Simulation summary

According to PBEsol, the cadmium gallium oxide Cd2Ga2O5 (space group R3m) (+1.8% [0001]/[11-20] shear strain) has an energy difference ΔE with respect to the unstrained lattice of 0.279 meV per atom and a τ_shear of 0.391 GPa.
At the SCAN+rVV10 level, fcc Ar (space group Fm-3m) ((111) biaxial strain, ε = +1.6%) shows an energy difference ΔE with respect to the unstrained lattice of -0.526 meV per atom and an average in-plane stress (σxx + σyy)/2 (tensile > 0) of 0.188 GPa.